Crystal; Space group; System; experiment; Method; Remark; Result
Ti2ON2; C2/c; -; -; r2SCAN; -; "crystal density 4.48 g/cm3; atomization energy per atom 6.44 eV per atom"
VNi3S4; P-43m; (110) surface plane, alternative slab cut, spin polarization off; -; PBE; -; work function 5.3 eV
BeInGaTe4; I-4; -; -; r2SCAN+rVV10; -; "crystal density 5.56 g/cm3; ΔE vs. competing phases 11 meV/atom"
Ta2Sb; P4/nmm; -; -; r2SCAN; -; "crystal density 12.41 g/cm3; ΔE vs. competing phases 63 meV/atom; atomization energy per atom 6.27 eV per atom; density of states at the Fermi level 0.37 per eV per atom"
K4O5S; C2; -; -; r2SCAN; -; volume 19 Å³/atom
Re3Ge3As4; Im-3m; (211) surface plane; -; r2SCAN; -; work function 4.7 eV
−1% strained Cl-Si-CH2-Si-H dimer structure; -; -; -; VASP (PBE, half hole); -; "Si 2p XPS shift of the left-hand atom 1.24 eV; Si 2p XPS shift of the right-hand atom 0.26 eV"
MgBiLiCl6; R3; -; -; an optimally tuned hybrid (PBE-based, with a spin-orbit correction); -; theoretical optimally tuned hybrid-functional separation between the lowest direct gap and the fundamental gap 0.06 eV
GaP doped to 10^18.1 cm⁻³ with magnesium, grown at 1000 °C in 10^−2 bar of hydrogen with the anion chemical potential a fraction 0 of the way from the anion-poor to the anion-rich limit, and subsequently annealed at 500 °C; -; -; -; our DFT code (r2SCAN); -; "log₁₀(p/cm⁻³) 18.01; acceptor level E_A 0.0392 eV; supersaturation Δμ -0.315 eV"
Os2LuBC; Cmcm; -; -; r2SCAN; -; E_form -0.3 eV per atom
NV⁻ in diamond at (+2, −2, 0)% strain; -; -; -; VASP (PBE); -; "ZFS parameter D 2944 MHz; A_iso(¹³C, C1) 86.1 MHz; ¹³C dipolar hyperfine coupling b at C1 26.9 MHz"
IrSc2; I4/mmm; -; -; PBE; -; volume 20 Å³/atom
Na3SbO3; I-43m; -; -; r2SCAN; -; net magnetization 0.0 μB/atom
full-Heusler TiRu2Si; -; -; -; r2SCAN; -; volume 13 Å³/atom
In5Zr4N3; P-3m1; -; -; r2SCAN; -; volume 18 Å³/atom
5×10¹³ cm⁻³ Mg-doped GaP with +0.6% lattice strain; -; -; -; VASP (r2SCAN); -; "BE 44.4 meV; ⟨r²⟩^(1/2) 2.50 nm; dopant freeze-out temperature 58.6 K"
Pt(111) (ε = +2%, T = 50 °C, p = 100 Pa); -; -; -; RPBE; -; "lowest energy of exchange with the subsurface layer 0.00 eV; E_a(O + H) 1.08 eV"
Si:P (34 nm, 4×10²⁰ cm⁻³) on Si:B (5×10¹⁸ cm⁻³) annealed for 0.001 s at 1150 °C with 2.3× interstitials; -; -; -; r2SCAN solubility by mass action in a pair-diffusion simulation; -; N_active at the surface 24.4 10¹⁹ cm⁻³
wülfingite (ZnO2H2); -; -; -; r2SCAN; -; theoretical band-gap energy 3.4 eV
Tc2H; P-3m1; -; -; r2SCAN+rVV10; -; "crystal density 10.89 g/cm3; atomization energy per atom 5.32 eV per atom; density of states at the Fermi level 0.51 per eV per atom"
alpha-Pt2Si; -; (112) surface plane; -; r2SCAN+rVV10; -; surface energy per unit area 1.8 J/m2
Au3P2; R-3m; (10-10) surface; -; r2SCAN; -; work function 5.3 eV
Hf in Rh at 600 °C and −0.8 GPa; -; -; -; VASP (PBE); positive pressure is hydrostatic tension; "binding energy of the vacancy–solute complex 0.0671 eV; solute–vacancy exchange barrier 0.960 eV; solute relaxation volume Ω_rel 5.49 Å3; log10 of the solute diffusion coefficient in cm²/s -19.54"
Zr2TeO6; C2/c; (100) surface plane; -; r2SCAN+rVV10; -; surface energy per unit area 0.3 J/m2
Cs2NaInF6 host containing Cr³⁺ dopant ions and held at 3 GPa; -; -; -; embedded-cluster CASCI(3,5) on r2SCAN orbitals; -; "energy of the ²E state 1.957 eV; ⁴T_2 absorption band maximum 1.737 eV; luminescence photon energy ħω_em 1.380 eV"
Ni2ZrCe; Pmmn; -; -; r2SCAN; the magnetic order is undecided; net magnetization 0.2 μB/atom
Mg2B3N3Te2; P321; -; -; HSE06+D3; -; "theoretical smallest valence-to-conduction band separation at the same k-point 4.11 eV; crystal density 3.55 g/cm3; ΔE vs. competing phases 102 meV/atom"
CuBaGe; P63/mmc; (10-13) surface plane; -; r2SCAN+rVV10; -; surface energy per unit area 0.9 J/m2
CsBa4Pt4Au; Cmc21; no spin; -; PBE; -; volume 33 Å³/atom
Pd3Ca; Pm-3m; -; -; BEEF-vdW; -; E_form -0.6 eV per atom
VP; Fm-3m; -; VP (hexagonal, P63/mmc): density 5 g/cm³ (theoretical density); r2SCAN+rVV10; -; "crystal density 4.69 g/cm3; atomization energy per atom 4.86 eV per atom"
Os4ThCsP4; P4/mmm; -; -; PBE; -; "crystal density 10.13 g/cm3; ΔE vs. competing phases 61 meV/atom; atomization energy per atom 6.00 eV per atom; density of states at the Fermi level 0.61 per eV per atom"